Simulation summary

## Cu4ZnAl (space group C2/m, #12)
vdW-DF2 results
remark: doubtful
D(E) averaged from about 0.4 eV below to about 0.4 eV above E_F: 0.260 states/eV per atom

## MgSc4Ag (space group P4/mmm, #123), (101) face, d_slab = 12.6 Å
HSE12 results
remark: doubtful: it includes the strain energy of another functional's geometry
γ_surf: 1.34 J m-2

## Y2ScGe2 (space group P4/mbm, #127), (100) face, d_slab = 10.9 Å
GGA-PBEsol results
γ_surf: 1.62 J m-2

## V2GaC (space group P63/mmc), (11-20) surface, 7.3 Å film
GAM results
D(E) averaged from about 0.2 eV below to about 0.2 eV above E_F: 0.712 states/eV per atom

## Au2Cu2Sn (space group P4/mbm, #127), (100) face, d_slab = 13.8 Å
DFT-LDA results
remark: doubtful: it includes the strain energy of another functional's geometry
γ_surf: 1.21 J m-2

## Ni2Si (space group Pnma)
r2SCAN-L results
D(E) averaged from about 0.4 eV below to about 0.4 eV above E_F: 0.415 states/eV per atom

## PdZn5 (space group Amm2, #38), (010) face, d_slab = 5.6 Å
GGA-PBEsol results
γ_surf: 1.08 J m-2

## AlPSiS (space group P3m1, #156)
PET-OMat-S+D3(BJ) (machine-learned potential) results
arithmetic mean of the Voigt and Reuss shear moduli: 28.52 GPa
modulus of elasticity (Hill average): 69.74 GPa
single-crystal elastic constant C11: 139.8 GPa
single-crystal elastic constant C12: 32.07 GPa
single-crystal elastic constant C13: 12.07 GPa
single-crystal elastic constant C33: 45.66 GPa

## LaRh2Si2N (space group I4/mmm, #139), (100) face, d_slab = 8.0 Å
WC results
work function Φ: 3.75 eV

## Nb2IrSi2 (space group P4/mbm, #127), (100) face, d_slab = 9.2 Å
GGA-PBEsol results
work function Φ: 4.34 eV

## Rb2In2As2O (space group C2/m, #12), S replacing O, sublattice concentration 1/4
DD-r2SCANH results
calculated largest gap near E_F: 1.778 eV
calculated highest occupied to lowest unoccupied eigenvalue gap: 1.778 eV

## WPt5Zn4 (space group P4/mmm), (110) surface, 5.9 Å film
r²SCAN results
work function Φ: 4.84 eV

## Ru4Ni (space group Immm, #71), (001) face, d_slab = 19.6 Å
HISS results
calculated band gap E_g: 0.00 eV

## ScSbSe2Te (space group Cm, #8), free-standing 2D crystal, 1L
HSE06+D3 results
avg. NN distance r_NN: 2.736 Å
thickness d from the bottommost to the topmost atom: 6.911 Å
unit-cell parameter a: 3.972 Å
b: 21.14 Å

## Hf2Ge (space group I4/mcm, #140), Mg replacing Hf, sublattice concentration 1/16
r²SCAN results
unit-cell parameter a: 6.608 Å
c-axis length: 5.290 Å
average distance from the impurity site to the 15 nearest atoms: 3.224 Å
volumetric strain based on volume per atom: 0.272 %

## TiMnRh2 (space group P4/mmm, #123), (110) face, d_slab = 6.5 Å
r²SCAN results
remark: doubtful
spin polarisation in the vicinity of the Fermi level: 11.94 %